1. BCl3/β-Si3N4(0001) adsorption system, bare surface, coverage 0.67 per nm², reacted: split into BCl2 (on N and Si) and Cl (on Si), 1 B-Cl bond opened: r²SCAN+rVV10 (remark: not checked against measurements; the surface is metastable, as it has a lower form; other products may be lower) adsorption energy with surface reaction, referenced to the gas-phase molecule (exothermic negative) -4.39 eV
2. SiMeCl3 adsorbed on hydroxylated monoclinic HfO2(-111), with 2.3 terminal OH and 2.3 bridging OH per nm², coverage 0.76 per nm², reacted: split into SiCH3Cl2 (on Hf and O) and Cl (on Hf), 1 Si-Cl bond opened: RPBE-D3//r²SCAN+rVV10 (remark: not checked against measurements; other products may be lower) adsorption energy with surface reaction, referenced to the gas-phase molecule (exothermic negative) -1.95 eV
3. CH3 on 2×1-reconstructed Si0.5Ge0.5(100) with both atoms of each dimer capped by one H, coverage 0.82 per nm², reacted: CH4 (with H from the surface, unbound): HSE06-D3//r²SCAN+rVV10 (remark: not checked against measurements; one random arrangement of the alloy; other products may be lower) adsorption energy with surface reaction, referenced to the gas-phase molecule (exothermic negative) -1.77 eV
4. H2Se/Si(100)-p(2×2), clean surface with buckled dimers, coverage 0.85 per nm², reacted: split into SeH (on Si) and H (on Si), 1 Se-H bond opened: r²SCAN+rVV10 (remark: this method missed its lab check) adsorption energy with surface reaction, referenced to the gas-phase molecule (exothermic negative) -2.49 eV
5. XeF2 adsorbed on Ge(100)-(2×1), with one H on each dimer atom, coverage 0.78 per nm², reacted: split into Xe (unbound) and 2 × F (on Ge), 2 Xe-F bonds opened: rev-vdW-DF2//r²SCAN+rVV10 (remark: not checked against measurements; other products may be lower) adsorption energy with surface reaction, referenced to the gas-phase molecule (exothermic negative) -4.78 eV
6. F2 adsorbed on amorphous Al2O3 with 7.2 F per nm², coverage 0.90 per nm², reacted: split into 2 × F (on Al), 1 F-F bond opened: HSE06-D3//r²SCAN+rVV10 (remark: not checked against measurements; one small patch, and a learned potential made the glass; the surface is metastable, as it has a lower form; other products may be lower) adsorption energy with surface reaction, referenced to the gas-phase molecule (exothermic negative) -3.10 eV
7. RuCp2 adsorbed on bare RuAl(110), coverage 1.00 per nm², reacted: split into RuC10H9 (on Al and Ru) and H (on Ru), 2 Ru-C and 1 C-H bonds opened: rev-vdW-DF2 (remark: the same calculation in r2SCAN+rVV10 missed its lab check; other products may be lower) adsorption energy with surface reaction, referenced to the gas-phase molecule (exothermic negative) -2.16 eV
8. GaEt3 adsorbed on bare NiSi(010), in the setting Pnma, whose b is the shortest axis, coverage 0.89 per nm², reacted: split into GaC2H5 (on Ni) and 2 × C2H5 (on Si), 2 Ga-C bonds opened: r²SCAN+rVV10 (remark: not checked against measurements; the thin slab distorts; the surface is metastable, as it has a lower form; other products may be lower) adsorption energy with surface reaction, referenced to the gas-phase molecule (exothermic negative) -3.49 eV
9. dicobalt hexacarbonyl tert-butylacetylene adsorbed on hydroxylated monoclinic ZrO2(-111), with 4.5 bridging OH per nm², coverage 0.75 per nm², reacted: 1 of its O on 1 Zr, 1 of its Co on 1 O, rearranged, and in the adsorbate 1 Co-C bond opened and 1 C-C and 1 Co-C bonds formed, and in the surface 1 Zr-O bond opened: rev-vdW-DF2//r²SCAN+rVV10 (remark: not checked against measurements; other products may be lower) adsorption energy with surface reaction, referenced to the gas-phase molecule (exothermic negative) -1.11 eV
10. ZrCp(NMe2)3 adsorbed on Mo(110), with half a layer of O in threefold hollows (2×1), coverage 0.89 per nm², reacted: split into ZrC9H17N2 (on Mo and O) and C2H6N (on Mo), 1 Zr-N bond opened: rev-vdW-DF2 (remark: not checked against measurements; other products may be lower) adsorption energy with surface reaction, referenced to the gas-phase molecule (exothermic negative) -2.90 eV
11. HNMe2 adsorbed on Co(0001), with a full layer of H in fcc hollows, coverage 1.19 per nm², reacted: C2H8N (with H from the surface, unbound): vdW-DF2 (remark: not checked against measurements; other products may be lower) adsorption energy with surface reaction, referenced to the gas-phase molecule (exothermic negative) -0.23 eV
12. SiHMe3 adsorbed on bare Ir(111), coverage 0.98 per nm², reacted: split into SiC3H9 (on Ir) and H (on Ir), 1 Si-H bond opened: r²SCAN+rVV10 (remark: this method missed its lab check; other products may be lower) adsorption energy with surface reaction, referenced to the gas-phase molecule (exothermic negative) -1.94 eV
13. Ta(NMe2)5 adsorbed on α-cristobalite SiO2(101) with 4.9 single silanols per nm², coverage 0.61 per nm², reacted: TaC10H31N5 (with H from the surface, on O): r²SCAN+rVV10 (remark: this method missed its lab check; other products may be lower) adsorption energy with surface reaction, referenced to the gas-phase molecule (exothermic negative) -1.98 eV
14. TMIn adsorbed on the clean Cu(100) surface, coverage 0.99 per nm², reacted: split into InCH3 (on Cu) and 2 × CH3 (on Cu), 2 In-C bonds opened: vdW-DF2 (remark: the same calculation in r2SCAN+rVV10 missed its lab check) adsorption energy with surface reaction, referenced to the gas-phase molecule (exothermic negative) -0.50 eV
15. HF on an initially clean TiO2(001) surface, anatase polymorph, coverage 0.78 per nm², reacted: split into F (on Ti) and H (on O), 1 F-H bond opened: r²SCAN+rVV10 (remark: not checked against measurements; the real surface's reconstruction is left out) adsorption energy with surface reaction, referenced to the gas-phase molecule (exothermic negative) -2.65 eV
16. adsorbed HBr on bare Pd(111), coverage 0.95 per nm², reacted: split into Br (on Pd) and H (on Pd), 1 Br-H bond opened: rev-vdW-DF2 (remark: the same calculation in r2SCAN+rVV10 missed its lab check) adsorption energy with surface reaction, referenced to the gas-phase molecule (exothermic negative) -2.00 eV
17. NF3/NH-terminated TiN(111), NH filling the next N layer, coverage 1.08 per nm², reacted: split into NHF2 (with H from the surface, unbound) and F (on Ti), 1 F-N bond opened: vdW-DF2 (remark: not checked against measurements; an idealized termination; other products may be lower) adsorption energy with surface reaction, referenced to the gas-phase molecule (exothermic negative) -3.83 eV
18. SiMe3Cl adsorbed on bare wurtzite ZnO(10-10), coverage 0.75 per nm², reacted: split into SiC3H9 (on O) and Cl (on Zn), 1 Si-Cl bond opened: ωB97M-V//r²SCAN+rVV10 (remark: not checked against measurements; other products may be lower) adsorption energy with surface reaction, referenced to the gas-phase molecule (exothermic negative) -2.45 eV
19. HCl adsorbed on GaN(0001), with three F for every four top Ga atoms, coverage 0.95 per nm², reacted: split into Cl (on Ga) and H (on F), 1 Cl-H bond opened: r²SCAN+rVV10 (remark: not checked against measurements; the slab has an unscreened polarization field; other products may be lower) adsorption energy with surface reaction, referenced to the gas-phase molecule (exothermic negative) -1.53 eV
20. SiCl4 adsorbed on OH-terminated amorphous Ta2O5 (4.7 OH nm⁻²), coverage 0.79 per nm², reacted: split into SiCl3 (on O) and Cl (unbound), 1 Si-Cl bond opened: r²SCAN+rVV10 (remark: not checked against measurements; one small patch, and a learned potential made the glass; the surface is metastable, as it has a lower form; other products may be lower) adsorption energy with surface reaction, referenced to the gas-phase molecule (exothermic negative) -1.79 eV
21. hexafluoroacetylacetone (enol) adsorbed on bare AlN(10-10), coverage 1.08 per nm², reacted: split into C5H2O2F5 (on Al and N) and F (on Al), 1 O-H and 1 C-F bonds opened and 1 O-H bond formed: ωB97M-V//r²SCAN+rVV10 (remark: not checked against measurements; other products may be lower) adsorption energy with surface reaction, referenced to the gas-phase molecule (exothermic negative) -5.72 eV
22. ZnMe2 adsorbed on bare amorphous InGaZnO4, coverage 0.86 per nm², reacted: split into ZnCH3 (on O) and CH3 (on In), 1 Zn-C bond opened: HSE06-D3//r²SCAN+rVV10 (remark: not checked against measurements; one small patch, and a learned potential made the glass; other products may be lower) adsorption energy with surface reaction, referenced to the gas-phase molecule (exothermic negative) -2.53 eV
23. SiMe3(NEt2) adsorbed on Ru(0001), with a full layer of H in fcc hollows, coverage 0.99 per nm², reacted: SiC7H20N (with H from the surface, unbound): vdW-DF2 (remark: not checked against measurements; other products may be lower) adsorption energy with surface reaction, referenced to the gas-phase molecule (exothermic negative) -0.56 eV
24. hexafluoroacetylacetone (enol) adsorbed on amorphous Si2N2O with 1.7 NH2, 3.4 OH and 3.4 NH per nm², coverage 0.85 per nm², reacted: split into C5HO2F6 (unbound) and H (on N), 1 O-H bond opened: RPBE-D3//r²SCAN+rVV10 (remark: not checked against measurements; one small patch, and a learned potential made the glass; the surface is metastable, as it has a lower form; other products may be lower) adsorption energy with surface reaction, referenced to the gas-phase molecule (exothermic negative) -0.93 eV